Calculated properties

compound; method; remark; binding energy at the most stable site, relative to the free atom (positive = bound) [eV]; energy at the penetration transition state, referenced to the free atom [eV]; formation energy at the most stable site, referenced to bulk Cs [eV]; E_f of the penetration transition state (μ_Cs = bulk Cs) [eV]; relative energy of the deepest site (zero: adatom on pristine sheet) [eV]; energy relative to an adatom on the pristine sheet at the transition state for passing through [eV]
one Cs atom on a free-standing octahedral (1T) PtSe₂ monolayer missing one Se atom from the upper face and a nearest Se atom from the lower face; r²SCAN+rVV10; this method missed its lab check; 3.46; 0.12; -2.69; 0.90; -1.24; 2.34